1. rhombohedral GeSSb2Te3 [R3m, no. 160], freestanding sheet, 2 ML: hybrid DFT (HSE06) (remark: doubtful) ionization energy 5.00 eV